the reaction TiBr4(g) + 7/3 Al(CH3)3(g) + 7/2 H2(g) → TiAl(s) + 4/3 AlBr3(g) + 7 CH4(g) was studied in optB88-vdW//rev-vdW-DF2 (remark: this method missed its lab check, putting depositions too far uphill), where its reaction energy (electronic) equals -4.28 eV, its Gibbs free energy change at 200 °C for gaseous reactants and products each at 1 bar equals -3.96 eV, its Gibbs free energy change at 300 °C for gaseous reactants and products each at 1 bar equals -4.01 eV and its Gibbs free energy change at 400 °C for gaseous reactants and products each at 1 bar equals -4.03 eV.
Within rev-vdW-DF2, COH adsorbed on Ni-terminated δ-Ni2Si(100) (axes b < a < c) (remark: this method missed its lab check) is found to have a formation energy relative to CH4(g), H2O(g) and H2(g) of 2.22 eV.
Ti at the Σ3(112)[1-10] symmetric tilt GB in fcc Al (dopant on Al site, 2.56 dopant atoms/nm²) was studied in PBEsol + Landauer transport (remark: the same calculation in r2SCAN missed its lab check on pure metals' clean boundaries; the solute changed the boundary's structure; may not be converged), where its additional specific resistance due to the solute equals 0.279 fΩ m², its resistance-area product equals 0.574 fΩ m², its average electron reflection coefficient equals 46.2 % and its Landauer conductance per unit cross-sectional area equals 0.8045 ×10¹⁵ S/m².
Within r2SCAN, CaCu5-type SrCu5 (remark: not checked against measurements) is found to have a Sr-s fraction of the projected DOS at the Fermi energy of 6 %, a Sr-p fraction of the projected DOS at the Fermi energy of 1 %, a percentage Sr d character of the projected density of states at the Fermi level of 10 %, a Cu-s fraction of the projected DOS at the Fermi energy of 36 %, a Cu-p fraction of the projected DOS at the Fermi energy of 23 % and a percentage Cu d character of the projected density of states at the Fermi level of 24 %.
the gas-phase reaction AsH2Me → AsH + CH4 was studied in ωB97M(2)//PBE0-D3(BJ) (remark: not checked against measurements), where its reaction enthalpy ΔH_r at T = 298 K equals 119.9 kJ/mol.
Within LAK on r2SCAN geometries, an O atom (bonded to 2 Ga at 1.80 to 1.82 Å) in amorphous Ga-Zn oxide (Ga:Zn = 5:1) (defect-free, quenched sample 2) (remark: such values missed their lab check; a learned potential made the glass) is found to have a ¹⁷O QCC (C_Q) of 4.56 MHz.
Within r2SCAN+rVV10, the etch step (*CH2)2(*O)SiF + CH3F(g) → (*CH2)(*O)SiF2 + *CH2(CH3) (CH3F breaking the Si-C back bond; CH2 in place of two of the site's O neighbours) on OH-terminated α-cristobalite SiO2(101) (4.9 single silanols/nm²) (1.63 nm² surface cell) is found to have an interatomic Si-F distance in the activated complex (bond made by the reaction) of 1.77 angstrom, a C-C distance at the transition state (a bond that the reaction forms) of 2.54 Å, an interatomic F-C distance in the activated complex (bond cleaved by the reaction) of 2.24 angstrom, an interatomic Si-C distance in the activated complex (bond cleaved by the reaction) of 1.89 angstrom and a lower bound on the imaginary frequency of the first-order saddle point of 370 1/cm.
Within HSE06, Ir on In's site in zinc-blende InP (space group F-43m) is found to have a lowest stable charge state of -1 e.
polar orthorhombic (Pca21) ZrO2 with Mg on 3.12% of the cation sites and compensating vacancies on 1.56% of the O sites ((111) film at +3% biaxial strain, one quasi-random Zr31MgO63 cell, single domain, axis 1 the long one and 3 along the polarization as counted from fluorite) was studied in r2SCAN+rVV10 (remark: not checked against measurements; the polar phase is strongly distorted), where its piezoelectric coefficient e33 equals -1.26 C m⁻², its piezoelectric coefficient e31 equals -2.24 C m⁻², its piezoelectric coefficient e32 equals -2.50 C m⁻², its piezoelectric coefficient e15 equals -0.24 C m⁻² and its piezoelectric coefficient e24 equals 1.12 C m⁻².
Within PBEsol ΔSCF on HSE06+D3(BJ) geometries, an O atom (bonded to 2 Al at 1.68 Å with an angle of 119°; 2.0 Å into the amorphous Al2O3 from the interface) in a stack of amorphous Al2O3 on monolayer WSe2 (remark: atoms' shifts narrowly missed their lab check; one small model of the interface) is found to have an O 1s core-electron binding energy shift (ΔCEBE), with the a-Al2O3 interior average set to zero of -0.67 eV, an O 1s binding-energy shift in the initial-state approximation, referenced to the mean line inside the amorphous Al2O3 layer of -0.56 eV and a screening contribution to the O 1s binding energy shift relative to the average in the amorphous Al2O3 interior of -0.11 eV.
Within HSE06-D3(BJ) on r2SCAN+rVV10 geometries, one He atom on free-standing monolayer 1T-HfS2 with one S vacancy in the upper face (remark: r2SCAN+rVV10 missed its lab check on the few such cases measured) is found to have an adsorption energy (in its physisorption well on the upper side, negative if bound) of -0.036 eV.
Within ωB97M-V/SMD//B3LYP-D4 with no outer waters, the [Cu(C2H8N2)(OH)] species in an aqueous medium (distorted T-shaped, singlet, ligand bound by 2 amine N; ligand, in any protonation state: ethylenediamine) is found to have a partial charge on Cu from IAO population analysis of 0.66 e, an intrinsic atomic orbital charge on the ethylenediamine ligand of 0.17 e, an OH ligand charge (IAO) of -0.83 e and a charge of the most positive hydrogen atom in the intrinsic atomic orbital basis of 0.363 e.